PBE0-D3(BJ) run on gaseous TaH(NMe2)4 finished: interatomic distance between the central tantalum atom and the hydrogen atom of the ligand = 1.773 Å, shortest Ta-N bond length (center to ligand) = 1.985 Å, longest Ta-N bond length, centre to ligand = 2.020 Å, q_IAO of the central Ta = 1.40 e, Q_Bader of the central Ta = 2.56 e